Computed values

compound & system & functional & remark & result \\
\hline
excess oxygen atom in a-Ti37Al27C36 & mean over cells, without zero-point energy & r2SCAN meta-GGA & not checked against measurements; for H in metallic glasses such barriers are mostly above the measured ones; a learned potential made the glass & activation energy of permeation (per atom, from triplet O2 gas) -3.19 eV \\
excess oxygen atom in a-TiSi & in one cell, at the highest saddle of the easiest endless path, with nearby atoms Si 1.69, Ti 2.00, Ti 2.06 Å away, without zero-point energy & RPBE on rescaled r2SCAN geometries & not checked against measurements; for H in metallic glasses such barriers are mostly above the measured ones; a learned potential made the glass & activation energy of permeation (per atom, from triplet O2 gas) -1.63 eV \\
excess carbon atom in a-Ta36Si14N50 & in one cell, at the highest saddle of the easiest endless path, with nearby atoms Si 1.84, Ta 2.03, Ta 2.11, Ta 2.37 Å away, without zero-point energy & PBEsol on rescaled r2SCAN geometries & not checked against measurements; for H in metallic glasses such barriers are mostly above the measured ones; a learned potential made the glass & activation energy of permeation (per atom, from diamond) 2.71 eV; activation energy of diffusion 2.86 eV \\
excess fluorine atom in a-Ti35Al15N50 & in one cell, at the highest saddle of the easiest endless path, with nearby atoms Al 1.82, Ti 2.06, Ti 2.26, Ti 2.30, Ti 2.49, Ti 2.60 Å away, without zero-point energy & PBEsol on rescaled r2SCAN geometries & not checked against measurements; for H in metallic glasses such barriers are mostly above the measured ones; a learned potential made the glass & activation energy of permeation (per atom, from F2 gas) -1.79 eV; activation energy of diffusion 2.87 eV \\
excess nitrogen atom in a-W2N & in one cell, at the highest saddle of the easiest endless path, with nearby atoms W 1.96, W 2.00, W 2.25, W 2.30, W 2.33 Å away, without zero-point energy & r2SCAN meta-GGA & not checked against measurements; exchange with the host's own atoms wasn't searched, and may be easier; for H in metallic glasses such barriers are mostly above the measured ones; a learned potential made the glass & activation energy of permeation (per atom, from N2 gas) 0.43 eV; activation energy of diffusion 1.89 eV \\
an extra H atom in amorphous TaN & in one cell, at the highest saddle of the easiest endless path, with nearby atoms Ta 1.82, Ta 1.83, Ta 1.85 Å away, without zero-point energy & r2SCAN meta-GGA & not checked against measurements; for H in metallic glasses such barriers are mostly above the measured ones; a learned potential made the glass & activation energy of permeation (per atom, from H2 gas) 0.67 eV; activation energy of diffusion 0.93 eV \\
excess oxygen atom in a-Ru72B28 & mean over cells, without zero-point energy & r2SCAN meta-GGA & not checked against measurements; leaves out a cell with no converged saddle; for H in metallic glasses such barriers are mostly above the measured ones; a learned potential made the glass & activation energy of permeation (per atom, from triplet O2 gas) 1.01 eV; activation energy of diffusion 1.58 eV \\
an extra F atom in amorphous Ta36Si14N50 & mean over cells, without zero-point energy & r2SCAN meta-GGA & not checked against measurements; a cell of the glass isn't fully settled; for H in metallic glasses such barriers are mostly above the measured ones; a learned potential made the glass & activation energy of permeation (per atom, from F2 gas) -1.36 eV; activation energy of diffusion 2.73 eV \\